Simulation summary

GAM predicts that As replacing Ge (As_Ge) (site 2 of 3) in Nb2W2Ge3Si5 (Pmm2) (site fraction 1/6) has a substitution energy of 0.34 eV.

DFT-PBEsol predicts that the Rh5Ni4(001) surface (I4/mmm) (t_film = 7.3 Å) has a surface energy of 2.65 J/m².

DFT-HSE06 predicts that RbGeVCl6 (P312) (remark: doubtful) has a calculated widest gap near the Fermi level of 2.125 eV.

DFT-HSE06 predicts that PdSi3P2 (P1) has a mean electron effective mass of 0.19 electron masses.

DFT (LDA) gives Ca3Mg7Zn2 (C2/m) a density of states within about 0.4 eV of the Fermi level of 0.574 states/eV per atom.

MS0 gives a sheet of ZrV2Te6 (C2/m) (2 layers) (remark: doubtful: the cells may differ in a second way, such as a distortion that only some of them made, so their differences needn't come from the stated change) a net magnetic moment of 0.31 μB per atom.

DFT-r2SCAN predicts that Ba2ScTiO6 (Fm-3m) has a volume of 13.6 Å³ per atom.

optB86b-vdW predicts that Pt5Sn (Cmmm) has a calculated band gap of 0.00 eV.